β-brass (CuZn) (Pm3̄m, no. 221), (111)-plane biaxial strain: +2%, cell clamped out of plane / r2SCAN / density of states within about 0.2 eV of the Fermi level: 0.241 states/eV per atom / mean Fermi velocity: 13.79 10⁵ m/s / Drude plasma energy (mean over directions): 9.785 eV / Drude plasma energy (in the basal plane): 9.772 eV / Drude plasma energy (along c): 9.810 eV / resistivity times mean free path, ρλ (mean over directions): 7.226 10⁻¹⁶ Ω m²